| compound | space group | method | E_form [eV per atom] | measured |
|---|---|---|---|---|
| Cs2ZnCo2Te4 | P42/nnm | r2SCAN+rVV10 | -0.59 | - |
| KAu3C4N4 | R-3m, no. 166 | GGA-PBEsol | 0.22 | - |
| heterogenite (CoO2H) | R-3m, no. 166 | HSE | -1.24 | - |
| FeSbO4 | I4_1md, no. 109 | r2SCAN+U | -1.69 | - |
| ScLiBr4 | P2/m, no. 10 | r2SCAN+rVV10 | -1.84 | - |
| Be3SeBr4 | I2_12_12_1, no. 24 | GGA-PBE | -0.95 | - |
| Sn3InIr | P3_121, no. 152 | GGA-PBE | -0.17 | - |
| Ti5O8 | F-43m, no. 216 | r²SCAN | -3.08 | - |
| BaLa4Sb4Se | I4/mmm | r²SCAN | -1.68 | - |
| GaLiO2 | I4_1/amd, no. 141 | r²SCAN | -2.16 | - |
| FeSr2SiO6 | Fm-3m, no. 225 | r2SCAN+U | -2.65 | - |
| Sc4Pt4Si7 | I4/mmm | r²SCAN | -0.83 | - |
| Na3Al2F9 | R-3m | r²SCAN | -3.47 | - |
| TlCs3TeS | P2_1/m, no. 11 | optB86b-vdW | -0.94 | - |
| Li2CsBr3 | Cmcm, no. 63 | r2SCAN+rVV10 | -1.83 | - |
| Ag3Mn4O8 | P2/m | r2SCAN+U | -1.46 | - |
| FeLi2O3 | Cc, no. 9 | HSE | -1.75 | - |
| Sc3TiVSi4 | P21 | GGA-PBE | -0.74 | - |
| CoNiKF6 | Pmmm, no. 47 | r2SCAN+U | -2.42 | - |
| BiTeF | R3m | r2SCAN+rVV10 | -1.22 | - |
| AlNaSeCl2 | Ima2, no. 46 | r²SCAN | -1.66 | - |
| Nb3NiS6 | P6_322, no. 182 | r²SCAN | -1.19 | - |
| ordered Ga0.5Al0.5N | Pna2_1, no. 33 | HSE | -1.03 | - |
| WSrO2N | Imma, no. 74 | GGA-PBE | -1.97 | - |
| AlFe2CrGe2 | Cmmm, no. 65 | r²SCAN | 0.03 | - |
| RhAs | F-43m, no. 216 | r2SCAN+rVV10 | -0.18 | - |
| ZnTi2N MAX phase | - | r²SCAN | -1.14 | - |
| CdGa2SiSb4 | I-42m | r2SCAN+rVV10 | -0.08 | - |
| UNa2F6 | P4/nmm, no. 129 | r2SCAN+U | -3.55 | - |
| MnPuH8 | Fm-3m, no. 225 | r²SCAN | -0.06 | - |
| CrF2 | Pbcn | r2SCAN+U+rVV10 | -2.68 | CrF2 (monoclinic, P21/c): formation enthalpy = -775.3 kJ/mol, or -2.678 eV/atom (298 K) |
| monoclinic MnSb2S4 | C2/m, no. 12 | r2SCAN+rVV10 | -0.54 | - |